Simulation summary

## beta-Si$_{3}$N$_{4}$ (P6$_{3}$/m, #176), Re incorporated on the Si sublattice, spin state with total moment 1 μB for defect charge -2 and 0 μB for defect charge -3
r2SCAN results
remark: one charge is never the lowest (negative U); such energies were too low in their lab check
vertical emission energy for radiative capture of an electron by the defect in charge state -2: 0.99 eV
vertical photoionisation energy for electron release from charge state -3: 2.63 eV
vertical emission energy for radiative capture of a hole by the defect in charge state -3: 2.35 eV
vertical hole photoionization energy of the defect in charge state -2: 4.00 eV

## the reaction Ru(acac)2(CO)2* → Ru(CH3C(O)CHC(CH2)O)(acac)(CO)2* + H* on Ru(0001) precovered with 1.3 acac per nm², 1.59 nm² cell, acac: acetylacetonate
rev-vdW-DF2 results
remark: this method missed its lab check on clean surfaces' barriers; the barrier may be too high, as the path starts above the reactants' lowest state; any barrier to entering the layer is left out
TS energy vs. gas-phase reactant: -2.33 eV

## a-InGaZnO$_{4}$ (6.9 OH/nm²), surface O atom (bonded to Ga, and to Hf of the adsorbate; 0.4 Å below the adsorbate-free surface's top heavy atom) beside the adsorbed product of the step O-H* + HfCl4 → O-HfCl3* + HCl, coverage = 0.86/nm2
r2SCAN ΔSCF on r2SCAN+rVV10 geometries results
remark: its lab check passed, but had no case like this; one small patch, and a learned potential made the glass; the surface is metastable, as it has a lower form; the product may have lower forms
O 1s XPS binding energy referred to the vacuum level of the surface before adsorption and calibrated to a single measured peak: 535.65 eV
O 1s BE shift from the substrate signal: 1.10 eV
initial-state O 1s chemical shift referenced to the substrate signal: 0.58 eV
core-hole screening contribution to the O 1s BE shift relative to the substrate signal: 0.52 eV

## cubic BAs, Cr interstitial defect
r2SCAN results
QTAIM charge of the Cr atom with the defect in the +2 charge state: 0.96 e
QTAIM charge of the Cr atom with the defect in the +1 charge state: 0.76 e
QTAIM charge of the Cr atom with the defect in the 0 charge state: 0.64 e

## gas-phase reaction Co(dmap)2 + H2O → Co(OH)(dmap) + Hdmap, dmap: 1-dimethylamino-2-propoxo
r2SCAN-D4//PBE0-D3(BJ) results
remark: not checked against measurements
enthalpy of reaction at 298 K: 111.9 kJ mol⁻¹

## normal spinel Al$_{2}$MgO$_{4}$, Cu incorporated on the Al sublattice
DD-RSH-CAM results
nearest-neighbour Cu–O distance, charge state +2: 1.86 Å
off-center displacement of Cu (charge state +2): 0.16 Å
nearest-neighbour Cu–O distance, charge state +1: 1.86 Å
off-center displacement of Cu (charge state +1): 0.12 Å
nearest-neighbour Cu–O distance, charge state 0: 1.95 Å
off-center displacement of Cu (charge state 0): 0.00 Å

## bulk In2O3 (Ia-3), etch reaction 1/2 In2O3(s) + 3 CH3COOH(g) → In(CH3COO)3(g) + 1.5 H2O(g)
ωB97M-V//r2SCAN+rVV10 results
remark: only r2SCAN+rVV10 has a lab check's verdict
energy change of the overall reaction per etched atom: 0.27 eV

## step MoO$_{2}$Cl$_{2}$* + Si* → MoO$_{2}$Cl* + SiCl* on the Si-terminated (112) facet of the tetragonal phase of MoSi$_{2}$
rev-vdW-DF2 results
remark: the surface itself rearranges
breaking Mo-Cl bond distance at the TS: 2.43 Å
Cl···Si distance in the TS geometry (bond making): 2.97 Å
abs(ν$_{imag}$) at the TS, rigid slab: 57 1/cm
Bader charge on the adsorbate in the transition state (net): -1.92 e
ZPE correction to the forward barrier: -0.02 eV

## γ-AlTi (P4/mmm, #123)
r2SCAN + Boltzmann transport results
remark: this method missed its lab check
electron-phonon resistivity at 295 K along [100]: 13.9 micro-ohm cm
ρ$_{ph}$ along the c axis at 295 K: 25.6 micro-ohm cm
ρ$_{ph}$,avg at 295 K (average over directions): 16.4 micro-ohm cm

## S at the Σ9 symmetric tilt grain boundary with [1$\bar{1}$0] tilt axis and (114) habit plane in fcc Cu, one Cu atom replaced by solute per 1.08 nm² of GB, 2.1 Å from the boundary plane
r2SCAN results
remark: this method missed its lab check
solute segregation energy, referenced to a substitutional site in bulk Cu (negative values favour segregation): -0.27 eV

## clean Si0.75Ge0.25(001)-2×1, band of the scissor of SiH2 bonded to two Si (mixed with the scissor of SiH2 bonded to Si; one mode per cell) at the reacting site after the step Si2H6(g) → Si2H5* + H* (at the two atoms of one dimer (bare Si and bare Si)), 2.4 nm² supercell
PBEsol results
remark: not checked against measurements; the product may have lower forms; rough, from few k-points
in-plane IR intensity per cell (x + y): 94 km/mol

## a-HfO$_{2}$ (6.7 OH/nm²), dimethylbis(methylcyclopentadienyl)hafnium adsorbed on a full inhibitor layer of (dimethylamino)trimethylsilane (bound by SiMe3(NMe2) + H* → SiC3H9* + C2H7N; 2.5 per nm²), 1.19 nm² surface unit cell
r2SCAN+rVV10 results
remark: one patch of a glass that a learned potential made
shortest hafnium–hydrogen distance, from the molecule to an inhibitor: 3.42 Å
precursor Hf height above the top non-hydrogen atom of the undisturbed layer: 1.2 Å
Bader charge of the adsorbate: 0.00 e

## rutile SnO2 (P42/mnm), vacancy of Sn next to interstitial H, charge -3, atom: Sn with 6 O at 1.95 to 2.16 Å, 3.1 Å from the defect
r2SCAN ΔSCF results
remark: such values missed their lab check, which had only other elements
Sn 3d binding energy shift with respect to the pristine bulk: -1.64 eV
initial-state component of the tin 3d XPS chemical shift, referenced to the defect-free host: -1.63 eV
screening contribution to the Sn 3d binding-energy shift with respect to the pristine crystal: -0.01 eV

## gaseous Ni(dmap)2⁺, doublet, cation of: bis(1-dimethylamino-2-propoxo)nickel
ωB97X-D3(BJ) results
central atom–ligand distance d(Ni–O): 1.744 Å
central atom–ligand distance d(Ni–N): 1.938 Å
angle between two Ni–N bonds: 179 degrees
smallest ∠(N–Ni–O): 89 degrees
widest N–Ni–O angle: 91 degrees
angle between two Ni–O bonds: 173 degrees

## SiHBr3 adsorbed on Mo(110)
optB88-vdW//rev-vdW-DF2 results
remark: the same calculation in rev-vdW-DF2 missed its lab check; some starts fell apart, so it may be short-lived
ΔE$_{ads}$ (negative for stable adsorption): -1.04 eV
ΔE$_{f}$ (vs. HBr(g), SiH$_{4}$(g), H$_{2}$(g)): -3.40 eV

## gas-phase reaction TiCl → Ti + Cl
ωB97M-V//PBE0-D3(BJ) results
remark: a ground state's spin is unsure
bond dissociation enthalpy, ΔH_298: 424.0 kJ mol⁻¹
Gibbs free energy of reaction at 298 K and 1 bar: 396 kJ mol⁻¹
Gibbs free energy of reaction at 500 K and 1 bar: 377 kJ mol⁻¹
Gibbs free energy of reaction at 700 K and 1 bar: 357 kJ mol⁻¹

## germanium (100) surface in the 2×1 reconstruction with one hydrogen atom at each end of every dimer, etch step (*Ge)GeF3 + HCl(g) → *GeH + GeClF3(g) (HCl breaking the last Ge-Ge back bond; once the site has reacted with 2 HF), 1.28 nm² supercell
r2SCAN+rVV10 results
remark: its k-points omit Γ, so the gap may be too wide; may include the relief of strain in an etched pit; other bonds change too
top of the slab's occupied states relative to vacuum at the end of the step, with any evolved gas removed: -4.81 eV
vacuum-referenced energy of the slab's lowest unoccupied state after reaction and desorption of any volatile product: -3.44 eV

## TiH(NH2)Cl adsorbed on N/Ti-terminated TiN(100)
rev-vdW-DF2 results
remark: this method missed its lab check
E$_{f}$ (vs. Ti(s), HCl(g), NH$_{3}$(g), H$_{2}$(g)): -3.52 eV

## substitutional hydrogen on an oxygen site, H_O, in amorphous indium gallium zinc oxide (In:Ga:Zn = 1:2:1), avg. over sites
HSE06 (relaxed in HSE06) + transition-state theory with r2SCAN prefactors results
remark: a learned potential made the glass; not checked against measurements; in r2SCAN it would probably ionise first at some sites
common logarithm of the jump frequency in s⁻¹ for the lowest-barrier H migration step among metal cations, charge state +1, at 100 °C: -8.3
common logarithm of the jump frequency in s⁻¹ for the lowest-barrier H migration step among metal cations, charge state +1, at 250 °C: -2.0
common logarithm of the jump frequency in s⁻¹ for the lowest-barrier H migration step among metal cations, charge state +1, at 400 °C: 1.4

## α-cristobalite SiO$_{2}$(101) surface with a single-silanol density of 4.9 nm⁻², reaction O-H* + SiMe3Cl + MeNH2 → O-SiMe3* + MeNH2·HCl (first ligand exchange), surface cell area 1.63 nm²
RPBE//r2SCAN+rVV10 results
remark: not checked against measurements
ΔE$_{coads}$, both molecules before reaction, negative means bound: -0.17 eV
overall reaction energy, from separated reactants to separated products: -0.25 eV
reaction energy for the lowest-energy site found, between separated reactants and separated products: -0.25 eV
ΔE$_{rxn}$ from the separated reactants to the adsorbed products, prior to desorption: -0.62 eV
energy of desorption of the gaseous product: 0.38 eV

## gas-phase reaction [GeH2]2 → 2 GeH2
a collision-limit estimate on ωB97M(2)//PBE0-D3(BJ) results
remark: not checked against measurements
log₁₀ of the upper-bound high-pressure-limit rate coefficient in s⁻¹ at 200 °C: -2.5
log₁₀ of the upper-bound high-pressure-limit rate coefficient in s⁻¹ at 300 °C: 0.8
log₁₀ of the upper-bound high-pressure-limit rate coefficient in s⁻¹ at 400 °C: 3.2

## AuAl2 (Fm-3m), fluorite-type structure, in tension along [111], other stresses relaxed
PBEsol results
true stress at 1% tensile strain: 1.24 GPa
true stress at 2.5% tensile strain: 3.07 GPa
true stress at 5% tensile strain: 6.00 GPa
true stress at 7.5% tensile strain: 8.83 GPa
true stress at 10% tensile strain: 11.3 GPa
true stress at 12.5% tensile strain: 13.1 GPa

## interstitial C at the coincidence interface of Al-terminated θ-CuAl2(001) with Ti(0001), one solute atom per 1.08 nm², matched at 3:15 surface cells, rotated by 15°, Ti strained by 0.1% and -3.6%
RPBE results
remark: not checked against measurements; an idealized interface, with no sites tried inside the Ti; the partner has distorted; the interface was relaxed in a higher electronic state
most negative segregation energy from an interstitial site in bulk CuAl$_{2}$ (negative if segregation is favoured): -2.31 eV

## the reaction CHNH2* → NH2* + CH* on Si-terminated C49-TiSi2(021) (axes a < c < b)
rev-vdW-DF2 results
remark: this method missed its lab check
forward activation barrier from the adsorbed reactant: 1.13 eV

## aqueous conversion of [Au(H$_{2}$O)$_{2}$]⁺ and C$_{3}$H$_{4}$N$_{2}$ into [Au(C$_{3}$H$_{4}$N$_{2}$)(H$_{2}$O)]⁺ and H$_{2}$O, ligand, in any protonation state: imidazole
ωB97M-V/SMD//B3LYP-D4 with no outer waters results
remark: this method missed its lab check; the method's mean absolute error on like measurements is 8.1 log units
binding constant expressed as log10 K at 25 °C: 13.2
standard free energy of reaction (ΔG°_r, 25 °C): -75.1 kJ mol⁻¹

## Sr/Si co-substituted wurtzite AlN with cation-site fractions of 8.33% Sr and 8.33% Si, cell and ions relaxed to zero stress, single Al$_{40}$Sr$_{4}$Si$_{4}$N$_{48}$ SQS cell
r2SCAN+rVV10 results
density ρ: 3.504 g/cm3
effective polar phonon frequency perpendicular to the c axis: 614 1/cm
effective polar phonon frequency parallel to c: 538 1/cm

## atomic F adsorbed on Al/Ni-terminated NiAl(110)
detailed balance with unit sticking on rev-vdW-DF2 results
remark: this method missed its lab check on binding energies
log10(k$_{d}$/s⁻¹) for desorption at 200 °C: -37.4
log10(k$_{d}$/s⁻¹) for desorption at 300 °C: -28.5
log10(k$_{d}$/s⁻¹) for desorption at 400 °C: -22.2

## amorphous MoO3 with 4.1 OH per nm² (a model of molybdenum's native oxide), dichlorobis(cyclopentadienyl)hafnium adsorbed, 1.46 nm² cell
r2SCAN+rVV10 results
remark: not checked against measurements; one patch of a glass that a learned potential made
adsorption energy for molecular (undissociated) adsorption, negative if favorable: -1.03 eV

## reactant complex of the gas-phase abstraction Ir(MeCp)(cod) + CH3 → Ir(cyclo[C(CH2)CHCHCHCH])(cod) + CH4, doublet; cod: 1,5-cyclooctadiene
PW6B95-D3(BJ)//ωB97X-D3(BJ) results
remark: not checked against measurements
298 K enthalpy referenced to the isolated reactants: -8.5 kJ mol⁻¹

## cubic CoSi$_{2}$ (Fm$\bar{3}$m, #225), cubic fluorite, compressed along [111] with the remaining strain components free to relax
r2SCAN results
remark: past the first instability in r2SCAN
transverse strain perpendicular to the loading direction and to [1$\bar{1}$0] at 19.3% compressive strain: 6.2 %
transverse strain perpendicular to the loading direction and to [1$\bar{1}$0] at 19.7% compressive strain: 6.5 %
transverse strain perpendicular to the loading direction and to [1$\bar{1}$0] at 20% compressive strain: 6.8 %
transverse strain perpendicular to the loading direction and to [1$\bar{1}$0] at 20.5% compressive strain: 7.1 %
transverse strain perpendicular to the loading direction and to [1$\bar{1}$0] at 21% compressive strain: 7.5 %
transverse strain perpendicular to the loading direction and to [1$\bar{1}$0] at 22% compressive strain: 9.3 %

## Na/In co-substituted wurtzite ZnO with cation-site fractions of 4.17% Na and 4.17% In, cell and ions relaxed to zero stress, single Zn$_{44}$Na$_{2}$In$_{2}$O$_{48}$ SQS cell
r2SCAN+rVV10 results
average Born dynamical charge of O transverse to the c axis: -2.08 e
mean Z*$_{∥}$(O), parallel to c: -2.12 e

## vacuum-separated ZrO$_{2}$ (111) slab containing 5 cation layers and constructed from the monoclinic structure (space group P21/c), 4 × (O → 2 F) per face per cell, cell area 49 Å²
r2SCAN+rVV10 results
remark: not checked against measurements
surface energy σ (mean of both faces, relative to the crystal and free HF and H2O at 0 K): -0.85 J/m^2
E$_{form}$ referenced to monoclinic P21/c bulk and free molecular HF and H$_{2}$O at 0 K: -261.8 meV per cation
total-energy change per oxygen atom of the bare film replaced by 2 F, with uptake of HF and release of H$_{2}$O (exothermic if negative): -1.860 eV
vacuum-level difference ΔE$_{vac}$ between the two sides (absolute value): 0.00 eV
IP − IP_bare (each from the bulk valence band edge and averaged over both faces): 2.58 eV